First-principles data

Task: estimate the r2SCAN result for a (110)-oriented Sn4Sb surface (I4_1/a).
Answer: ionization potential (IP) 4.8 eV

Q: What does r2SCAN give for a (116)-oriented Cd5GeAs2S4 surface (P-4m2)?
A: The ionization potential (IP) is 5.5 eV.